Computed values

YIr3 (100) [C2/m], 4.3 Å thin film
functional: vdW-DF-cx
work function: 3.9 eV

SrPd2In [P6_3/mmc]
functional: r²SCAN
lattice parameter a: 4.618 angstrom
c-axis lattice parameter: 10.28 angstrom
volumetric mass density: 7.264 g/cm3
mean nearest-neighbour distance: 2.815 angstrom
shortest interatomic distance d_min: 2.719 angstrom

Zn4STe3 [P3m1], Au dopant on a Zn site (AuZn) (site 4 of 4), 1/16 substitution
functional: DD-r2SCANH
calculated energy gap between occupied and unoccupied states: 0.000 eV

Sc4AuGa3 [P4/mmm]
functional: PBEsol
average DOS within approximately ±0.2 eV of the Fermi level: 0.722 states/eV per atom
Hill shear modulus: 38.36 GPa
Hill-averaged Young's modulus: 101.0 GPa
C11: 117.2 GPa
C12: 79.46 GPa
C13: 80.83 GPa

Pd3Cu2In [Cmmm], (010) surface, 12.3 Å film
functional: r²SCAN
γ_surf: 1.3 J/m2

Mn2Ru4SbAs [P4/mmm]
functional: PBEsol
average DOS within approximately ±0.4 eV of the Fermi level: 0.604 states/eV per atom
spin polarization near the Fermi level: 76.32 %
largest on-site spin moment: 3.516 Bohr magnetons
magneto-crystalline anisotropy energy per atom (positive values indicate an easy axis): 0.084 meV per atom
MCA energy density (+ easy axis, − easy plane): 0.964 MJ/m³
orbital magnetic moment of the most magnetic element: 0.037 Bohr magnetons

RuPdGa2 (110) [P4/mmm], 6.5 Å thin film
functional: HSEsol
calculated bandgap: 0.0 eV

AgHg2InTe4 [I-42m]
functional: CAM-B3LYP
calculated max. energy gap near EF: 2.557 eV
calculated energy gap between occupied and unoccupied states: 2.557 eV

CaGa4O7 [C2/c]
functional: DD-r2SCANH
calculated max. energy gap near EF: 6.182 eV
calculated energy gap between occupied and unoccupied states: 6.182 eV

La2SbO2 [I4/mmm], (101) surface, 7.7 Å film
functional: r2SCAN+SOC
remark: doubtful: it includes the strain energy of another functional's geometry
γ_surf: 0.8 J/m2

ZrRuRhGa [F-43m], Hf dopant on a Zr site (HfZr), 1/8 substitution
functional: r²SCAN
energy of substitution: -0.2 eV

Fe3Pt2Pd (110) [P4/mmm], 7.6 Å thin film
functional: PBEsol+DMFT
largest paramagnetic-state d-shell local moment at long times: 2.881 Bohr magnetons
max. instantaneous d moment: 2.997 Bohr magnetons

Rh3Sn4 [R-3m]
functional: vdW-DF-C09
remark: doubtful: it includes the strain energy of another functional's geometry
formation energy from the elements: -0.3 eV per atom

CrPd2Au6 (010) [C2/m], 7.9 Å thin film
functional: HSE06
remark: not the ground state; doubtful: it includes the strain energy of another functional's geometry
γ_surf: 1.1 J/m2

PtNi3Si4 [P2_1/m]
functional: r²SCAN
lattice parameter a: 5.226 angstrom
b-axis length: 3.414 angstrom
c-axis lattice parameter: 11.41 angstrom

CoPdSb2 (10-10) [P-3m1], 17.1 Å thin film
functional: rMS-RPBEl
work function: 4.5 eV

V2Fe3Al [P4/mmm]
functional: AM05
net magnetization: 0.1 μB per atom

Ga2TeSe, neutral Ga on the Te site (GaTe) in a sheet, 32-atom supercell
functional: LDA
remark: doubtful
net spin magnetization integrated over the cell: 0.000 Bohr magnetons
largest on-site spin moment: 0.000 Bohr magnetons

AlSCl [P21/m], neutral Cl vacancy, 48-atom cell, from the pure elements
functional: optB88-vdW
remark: doubtful: it includes the strain energy of another functional's geometry
formation enthalpy: 3.7 eV

Hf6VZn5 [Cmmm]
functional: SevenNet-0 (machine-learned potential)
Hill shear modulus: 13.68 GPa
Hill-averaged Young's modulus: 39.57 GPa
ν (Hill average): 0.446
aggregate compressional wave velocity VP: 3.545 km s⁻¹
vt (polycrystal): 1.106 km s⁻¹
Debye temperature from elastic wave velocities: 143.3 K

TiCoSi [P-62m], Ni dopant on a Co site (NiCo), 1/9 substitution
functional: HSE12
average DOS within approximately ±0.4 eV of the Fermi level: 0.260 states/eV per atom

CsRbNa4Ag6P4 [P2/m]
functional: HSE06
calculated bandgap: 1.2 eV

Hf2PdZnGe2 [Pmc21], Al substituting for Zn, 1 in 4
functional: PBEsol
average DOS within approximately ±0.4 eV of the Fermi level: 0.515 states/eV per atom

TaMo2ReSe8 [Pmm2], Sb dopant on a Mo site (SbMo) (site 2 of 2), 1/4 substitution
functional: LDA
average DOS within approximately ±0.4 eV of the Fermi level: 0.368 states/eV per atom
net spin magnetization integrated over the cell: 0.000 Bohr magnetons
largest on-site spin moment: 0.000 Bohr magnetons

LaPd3In2 [P63/mmc]
functional: PET-OMAD-S (machine-learned potential)
Hill shear modulus: 25.26 GPa
Hill-averaged Young's modulus: 69.78 GPa
C11: 146.4 GPa
C12: 102.4 GPa
C13: 73.47 GPa
C33: 112.2 GPa

Zr6C2N3O [C2/m]
functional: PBEsol
aggregate compressional wave velocity VP: 7.950 km s⁻¹
vt (polycrystal): 4.676 km s⁻¹
Debye temperature from elastic wave velocities: 671.4 K

InCu3O2 [Ibam], neutral Cu-on-In antisite, 36-atom cell, from the pure elements
functional: PBEsol
formation enthalpy: 0.6 eV

Sb6S4Te5 [Cm]
functional: r2SCAN+rVV10+SOC
remark: doubtful: the gap is so narrow that the bands may be inverted
harmonic mean of the directional hole effective masses: 0.216 m0

Cu3AsS4 [P-43m], Ta dopant on an As site (TaAs), 1/4 substitution
functional: r²SCAN
energy of substitution: -3.0 eV

Cs2NaFeCl6 double perovskite (110), 14.5 Å thin film
functional: SevenNet-0 (machine-learned potential)
γ_surf: 0.2 J/m2

Ti2ZrMoTe8 [P2/m], sheet, 1 layer
functional: rVV10
remark: not the ground state
cleaving energy: 0.5 J/m2

Mg8Pt2Ni (110) [C2/m], 8.5 Å thin film
functional: PBEsol
γ_surf: 1.1 J/m2